First-principles data

Within SOGGA11, Al6 Co1 Ni2 Pt1 Ru2 in I4mm is found to have a theoretical band gap of 0.00 eV.